Simulation summary

Compound	Symmetry	System	Functional	Remark	Result
monoclinic ZrO2	P21/c	W on Zr's site, net spin 1 μB at charge +1 and 2 μB at charge 0	HSE06	-	generalized coordinate change ΔQ, charge states +1/0 1.63 amu^½ Å; maximum displacement of any atom between the q = +1 and q = 0 geometries 0.11 Å
substitutional Si on the C site near the SiO2/4H-SiC(11-20) interface	-	0.3 Å into the 4H-SiC from interface 2, at a site bonded to 1 O + 3 Si	HSE06	one site in one model; one charge is only metastable; includes a wider rearrangement of the stack; this method missed its lab check; includes rebonding	offset ΔQ of the potential energy minima in the configuration coordinate diagram, 0/-2 17.4 amu^½ Å
diamond cubic Si	Fd-3m, cubic	substitutional Fe impurity, overall spin moment 4 μB when the defect charge is 0, 5 μB when it is -1	HSE06	the spin is unsure	generalized coordinate change ΔQ, charge states 0/-1 1.35 amu^½ Å; maximum displacement of any atom between the q = 0 and q = -1 geometries 0.08 Å
ZnGaInO4	P2/m, monoclinic	Si-for-Ga substitution complexed with an O-site vacancy, ordered-cation model, O site with local environment Ga×1, In×3, mean 2.15 Å, N↑ − N↓ equivalent to 0 μB at q = +3 and 1 μB at q = +2	HSE06	one charge is never the lowest (negative U); the pair isn't bound at some charges	generalized coordinate change ΔQ, charge states +3/+2 3.42 amu^½ Å; maximum displacement of any atom between the q = +3 and q = +2 geometries 0.17 Å